DFT results

## amorphous InGaZnO4 of low density (5.53 g/cm³), Zn atom (bonded to 4 O; 3.56 Å from the defect) at an O vacancy holding two H (charge +2; as one H on metal and a hydroxyl; the missing O was bonded to 1 In, 1 Ga and 1 Zn; nearest metals Zn at 1.9 Å, In at 2.1 Å, Ga at 2.7 Å, Zn at 3.4 Å and Zn at 3.4 Å)
r²SCAN results
remark: not checked against measurements; a learned potential made the glass; without the cell's charged background, about 0.2 eV higher per unit of positive charge; with the core hole its sign may differ
initial-state ΔBE(Zn 1s) vs. the Zn mean in the defect-free film: 0.18 eV
initial-state ΔBE(Zn 1s) vs. the same atom without the defect: 0.06 eV

## amorphous In-Zn mixed oxide with a molar In-to-Zn ratio of 1:3, Zn atom (bonded to 4 O; 3.74 Å from the defect) at interstitial H (charge +1; as a hydroxyl; nearest metals Zn at 2.3 Å, Zn at 2.4 Å, Zn at 2.5 Å, Zn at 2.6 Å and Zn at 2.7 Å)
r²SCAN results
remark: not checked against measurements; a learned potential made the glass; without the cell's charged background, about 0.2 eV higher per unit of positive charge; with the core hole its sign may differ
initial-state ΔBE(Zn 1s) vs. the Zn mean in the defect-free film: -0.04 eV
initial-state ΔBE(Zn 1s) vs. the same atom without the defect: 0.06 eV

## amorphous In-Ga-Zn oxide (In:Ga:Zn = 2:1:3), Zn atom (bonded to 5 O; to 4 O without the defect; 2.91 Å from the defect) at interstitial H (charge -1; as a hydroxyl; nearest metals Zn at 2.5 Å, Zn at 2.6 Å, In at 2.7 Å, In at 2.9 Å and Zn at 2.9 Å)
r²SCAN results
remark: not checked against measurements; a learned potential made the glass; it may ionize in a larger cell; metals trap two of the electrons, and in HSE06 such forms are almost never as stable as charge +1; without the cell's charged background, about 0.2 eV higher per unit of positive charge; with the core hole its sign may differ
initial-state ΔBE(Zn 1s) vs. the Zn mean in the defect-free film: -0.17 eV
initial-state ΔBE(Zn 1s) vs. the same atom without the defect: -0.34 eV

## amorphous mixed oxide of indium, gallium and zinc in the atomic proportions 1:1:4, Zn atom (bonded to 4 O; to 5 O without the defect; 3.47 Å from the defect) at an O vacancy (charge 0; the missing O was bonded to 4 Zn; nearest metals Zn at 1.5 Å, Zn at 1.8 Å, Zn at 1.9 Å, Zn at 2.8 Å and Zn at 3.3 Å)
r²SCAN results
remark: not checked against measurements; a learned potential made the glass; with the core hole its sign may differ
initial-state ΔBE(Zn 1s) vs. the Zn mean in the defect-free film: 0.45 eV
initial-state ΔBE(Zn 1s) vs. the same atom without the defect: 0.18 eV